DFT results

When Ba6TeS5 in C2/m is calculated with HSE06, the theoretical E_gap is 2.8 eV.
We ran r²SCAN+rVV10 on FrZnSbTe3 in Cmcm, orthorhombic and found that its theoretical E_gap is 0.0 eV.
When ZnGaBi in F-43m, cubic is calculated with r²SCAN, the theoretical E_gap is 0.0 eV.
We ran HSE06 on RhAsSe in Pca2_1, orthorhombic and found that its theoretical E_gap is 1.5 eV.
When HfP2O6F2 in P-3m1, trigonal is calculated with HSE06, the theoretical E_gap is 6.7 eV.
We ran HSE06 on Cd4Al6O12Te in I-43m, cubic and found that its theoretical E_gap is 3.9 eV.
When YGe3 in Cmcm, orthorhombic is calculated with r²SCAN, the theoretical E_gap is 0.0 eV.
We ran r²SCAN on V2CrGa in Ama2, orthorhombic and found that its theoretical E_gap is 0.0 eV.
We ran HSE06 on SrEuMnO4 in I4mm and found that its theoretical E_gap is 0.0 eV.
When Sr3La4O9 in Cc, monoclinic is calculated with HSE06, the theoretical E_gap is 5.3 eV.
When La6Ti2O5S8 in P2_1/m, monoclinic is calculated with r²SCAN, the theoretical E_gap is 1.7 eV.
When KSrMoCl6 in P-31c, trigonal is calculated with r²SCAN+U+rVV10, the theoretical E_gap is 3.9 eV.